Calculated properties

compound & space group & functional & remark & result \\
\hline
Sr2Mg2As3 & C2/m & r2SCAN+SOC & The undoped crystal's own electrons and holes change the coefficient by 10 μV/K or more up to 10¹⁸ per cm³ at 600 K and up to 10¹⁹ at 900 K, and the second set's often at heavier doping and lower temperature too. Those values hang on the gap, and on giving electrons and holes the same relaxation time. r2SCAN usually makes a gap too narrow. HSE06 gives these bands a gap of 1.00 eV & undoped electrical conductivity over relaxation time along the best-conducting direction at 300 K 6.9e-06 ×10¹⁸ per Ω m s; undoped σ/τ along the second-best conducting axis at 300 K 3.4e-06 ×10¹⁸ per Ω m s \\
Ca1 Sr2 Te3 & P$\bar{3}$m1, trigonal & HSE06+SOC & - & intrinsic a-axis conductivity per unit relaxation time (σ$_{a}$/τ) at T = 900 K 1.9e-05 ×10¹⁸ per Ω m s; intrinsic electrical conductivity in the c direction divided by the relaxation time at 900 K 1.9e-05 ×10¹⁸ per Ω m s \\
alpha-V2O5 & Pmmn & r2SCAN+SOC & - & intrinsic conductivity per unit relaxation time (σ/τ) at T = 900 K 3.6e-05 ×10¹⁸ per Ω m s \\
Cu1 In1 S3 Zr1 & Cmcm, orthorhombic & r2SCAN+SOC & The undoped crystal's own electrons and holes change the coefficient by 10 μV/K or more up to 10¹⁸ per cm³ at 600 K and up to 10¹⁹ at 900 K, and the second set's often at heavier doping and lower temperature too. Those values hang on the gap, and on giving electrons and holes the same relaxation time. r2SCAN usually makes a gap too narrow. HSE06 gives these bands a gap of 1.14 eV & intrinsic a-axis conductivity per unit relaxation time (σ$_{a}$/τ) at T = 300 K 4.2e-06 ×10¹⁸ per Ω m s; relaxation-time-normalized electrical conductivity of the undoped crystal parallel to the b axis at 300 K 3e-06 ×10¹⁸ per Ω m s; intrinsic electrical conductivity in the c direction divided by the relaxation time at 300 K 3.3e-06 ×10¹⁸ per Ω m s \\
Cd1 In4 Sb4 Se1 & R3m, rhombohedral & HSE06+SOC & - & intrinsic electrical conductivity in the c direction divided by the relaxation time at 300 K 0.053 ×10¹⁸ per Ω m s; intrinsic electrical conductivity in the c direction divided by the relaxation time at 600 K 0.32 ×10¹⁸ per Ω m s; intrinsic electrical conductivity in the c direction divided by the relaxation time at 900 K 0.77 ×10¹⁸ per Ω m s \\
TaMnFeGe & F-43m & HSE06+SOC & - & intrinsic conductivity per unit relaxation time (σ/τ) at T = 600 K 4.4e-05 ×10¹⁸ per Ω m s; intrinsic conductivity per unit relaxation time (σ/τ) at T = 900 K 0.0044 ×10¹⁸ per Ω m s \\
Cu1 K5 Sb2 & R$\bar{3}$m, rhombohedral & r2SCAN+SOC & The undoped crystal's own electrons and holes change the coefficient by 10 μV/K or more up to 10¹⁸ per cm³ at 900 K, and the second set's often at heavier doping and lower temperature too. Those values hang on the gap, and on giving electrons and holes the same relaxation time. r2SCAN usually makes a gap too narrow. HSE06 gives these bands a gap of 1.34 eV & intrinsic a-axis conductivity per unit relaxation time (σ$_{a}$/τ) at T = 600 K 3.1e-05 ×10¹⁸ per Ω m s; intrinsic electrical conductivity in the c direction divided by the relaxation time at 600 K 3.5e-05 ×10¹⁸ per Ω m s \\
double perovskite Ba2MgUO6 & - & r2SCAN+SOC & The undoped crystal's own electrons and holes change the coefficient by 10 μV/K or more up to 10¹⁸ per cm³ at 900 K, and the second set's often at heavier doping and lower temperature too. Those values hang on the gap, and on giving electrons and holes the same relaxation time. r2SCAN usually makes a gap too narrow. HSE06 gives these bands a gap of 3.63 eV; The electrons are so heavy that they may hop rather than move in bands, which the calculation assumes & intrinsic conductivity per unit relaxation time (σ/τ) at T = 900 K 8.2e-05 ×10¹⁸ per Ω m s \\